Calculated properties

reactant complex of the gas-phase ligand exchange YCp3 + AlH3 → YHCp2 + AlH2Cp, multiplicity: singlet | PBE0-D3(BJ)//ωB97X-D3(BJ) (remark: not checked against measurements) | enthalpy minus the summed enthalpies of the isolated reactants, all at 298 K -57.5 kJ/mol